{"compound": "Hg2CdSeTe2(100) slab", "space_group": "Imm2", "system": "11.3 Å thick layer", "method": "HISS+SOC", "CBM depth below vacuum [eV]": 4.32}